Crystal, Symmetry, Case, Theory, Result
Hf-Sn compound Hf2Sn, I4/mcm, -, PBEsol, density of states within about 0.4 eV of the Fermi level 0.455 states/eV per atom
Cr3Sn, Pm-3n, -, PBEsol, calculated band gap 0.00 eV
magnesium aluminum gallium selenide MgAlGaSe4, P222, 1/1 superlattice, r2SCAN, mean electron effective mass 0.23 m_e
RbCuC2, P42/mmc, -, LDA, calculated band gap 1.66 eV